Q: What does r2SCAN+rVV10 give for a surface O atom (bonded to H, Ti and 2 Sr; donating an H bond to O; 1.5 Å below the surface's top heavy atom; one of 4 alike) of hydroxylated tetragonal SrTiO3(001), SrO-ended, with 3.3 OH that bridge two Sr and 3.3 lattice OH per nm² (remark: the real surface's full reconstruction is left out; the surface is metastable, as it has a lower form)?
A: The internuclear distance of the oxygen-hydrogen bond is 1.01 angstrom, the internuclear distance of the oxygen-titanium bond is 2.09 angstrom, the d_min(O–Sr) is 2.54 angstrom, the largest bond length d(O–Sr) is 2.55 angstrom and the length of the hydrogen bond donated to oxygen, measured between H and the acceptor is 1.55 angstrom.

Q: What does r2SCAN+rVV10 give for an O atom (in C2H4O2; bonded to H and C) of reacted acetic acid (inserted into a surface Si-Si bond) on F-terminated Si(100)-(2×1) (one F per dimer atom) (θ = 0.85 nm⁻²) (remark: other products may be lower)?
A: The internuclear distance of the oxygen-hydrogen bond is 0.97 angstrom, the internuclear distance of the oxygen-carbon bond is 1.41 angstrom and the height above the topmost non-hydrogen atom of the adsorbate-free surface is 0.1 angstrom.

Q: What does r2SCAN+rVV10 give for a surface O atom (bonded to H and Ga, and to Mo of the adsorbate; 0.1 Å below the adsorbate-free surface's top heavy atom; one of 2 alike) beside the adsorbed product of the step O-H* + MoO2Cl2 → O-MoO2Cl* + HCl on GaN(0001), with OH on three in four of the top Ga atoms and H2O on the rest (coverage 0.95 per nm²) (remark: the slab has an unscreened polarization field; the surface is metastable, as it has a lower form; the product may have lower forms)?
A: The internuclear distance of the oxygen-hydrogen bond is 0.97 angstrom, the internuclear distance of the oxygen-gallium bond is 1.84 angstrom and the surface–adsorbate O–Mo bond length is 2.34 angstrom.

Task: estimate the r2SCAN+rVV10 result for a surface O atom (bonded to H and Si, and to Ge of the adsorbate; donating an H bond to O; level with the adsorbate-free surface's top heavy atom) beside intact adsorbed GeF4 on α-cristobalite SiO2(101) with 4.9 Q³ silanols/nm² (θ = 0.61 nm⁻²) (remark: at best metastable, as a reacted form is lower).
Answer: internuclear distance of the oxygen-hydrogen bond 0.97 angstrom, internuclear distance of the oxygen-silicon bond 1.67 angstrom, surface–adsorbate O–Ge bond length 2.14 angstrom and length of the hydrogen bond donated to oxygen, measured between H and the acceptor 2.23 angstrom

Task: estimate the r2SCAN+rVV10 result for an O atom (bonded to H and C, and to Ge of the surface) of intact adsorbed iPrOH on clean Ge(100)-p(2×2) with buckled dimers (θ = 0.78 nm⁻²).
Answer: internuclear distance of the oxygen-hydrogen bond 0.97 angstrom, internuclear distance of the oxygen-carbon bond 1.48 angstrom, O–Ge(surf) bond length 2.12 angstrom and height above the topmost non-hydrogen atom of the adsorbate-free surface 1.3 angstrom

Q: What does r2SCAN+rVV10 give for an O atom (in OH; bonded to H, and to Si of the surface; donating an H bond to N) of reacted acetic acid (split into C2H3O (on N and Si) and OH (on Si)) on bare β-Si3N4(0001) (coverage 0.67 per nm²) (remark: the surface is metastable, as it has a lower form; other products may be lower)?
A: The internuclear distance of the oxygen-hydrogen bond is 0.99 angstrom, the O–Si(surf) bond length is 1.60 angstrom, the length of the hydrogen bond donated to nitrogen, measured between H and the acceptor is 1.78 angstrom and the height above the topmost non-hydrogen atom of the adsorbate-free surface is 1.1 angstrom.

Task: estimate the r2SCAN+rVV10 result for a surface O atom (bonded to H and 2 Zr; 0.1 Å above the adsorbate-free surface's top heavy atom) beside reacted HCOOH (split into CHO2 (on Zr) and H (on O)) on clean m-ZrO2(-111) (θ = 0.75 nm⁻²) (remark: other products may be lower).
Answer: internuclear distance of the oxygen-hydrogen bond 0.97 angstrom, d_min(O–Zr) 2.18 angstrom and largest bond length d(O–Zr) 2.22 angstrom

Task: estimate the r2SCAN+rVV10 result for an O atom (bonded to H and C) of intact adsorbed ethylene glycol on clean Cu(111) (θ = 1.14 nm⁻²).
Answer: internuclear distance of the oxygen-hydrogen bond 0.97 angstrom, internuclear distance of the oxygen-carbon bond 1.42 angstrom and height above the topmost non-hydrogen atom of the adsorbate-free surface 3.2 angstrom

Q: What does r2SCAN+rVV10 give for a surface O atom (bonded to H and 2 Hf; 0.1 Å below the adsorbate-free surface's top heavy atom) beside reacted HF (split into F (on Hf) and H (on O)) on fluorine-terminated m-HfO2(001) with a bridging F density of 7.6 nm⁻² (θ = 0.95 nm⁻²) (remark: one of several forms of this termination; the surface is metastable, as it has a lower form; other products may be lower)?
A: The internuclear distance of the oxygen-hydrogen bond is 0.97 angstrom, the d_min(O–Hf) is 2.08 angstrom and the largest bond length d(O–Hf) is 2.12 angstrom.

Task: estimate the r2SCAN+rVV10 result for a surface O atom (bonded to H and Al, and to Ta of the adsorbate; donating an H bond to O; 0.8 Å above the adsorbate-free surface's top heavy atom) beside intact adsorbed TaCl5 on hydroxylated α-Al2O3(0001), with 15.3 bridging OH per nm² (coverage 0.73 per nm²) (remark: a bond of the surface opens).
Answer: internuclear distance of the oxygen-hydrogen bond 1.00 angstrom, internuclear distance of the oxygen-aluminum bond 2.20 angstrom, surface–adsorbate O–Ta bond length 2.03 angstrom and length of the hydrogen bond donated to oxygen, measured between H and the acceptor 1.75 angstrom

Q: What does r2SCAN+rVV10 give for a surface O atom (bonded to H and Si, and to Hf of the adsorbate; donating an H bond to O; level with the adsorbate-free surface's top heavy atom; one of 3 alike) beside intact adsorbed HfF4 on (0001)-oriented 4H-SiC with a single OH attached to every outermost silicon atom (θ = 1.02 nm⁻²) (remark: an idealized termination)?
A: The internuclear distance of the oxygen-hydrogen bond is 0.98 angstrom, the internuclear distance of the oxygen-silicon bond is 1.68 angstrom, the surface–adsorbate O–Hf bond length is 2.40 angstrom and the length of the hydrogen bond donated to oxygen, measured between H and the acceptor is 2.16 angstrom.

Q: What does r2SCAN+rVV10 give for an O atom (bonded to H and C) of intact adsorbed hexafluoroacetylacetone (enol) on Si0.5Ge0.5(100)-p(2×2) (clean, asymmetric-dimer model) (θ = 0.82 nm⁻²) (remark: one random arrangement of the alloy)?
A: The internuclear distance of the oxygen-hydrogen bond is 0.97 angstrom, the internuclear distance of the oxygen-carbon bond is 1.43 angstrom and the height above the topmost non-hydrogen atom of the adsorbate-free surface is 1.7 angstrom.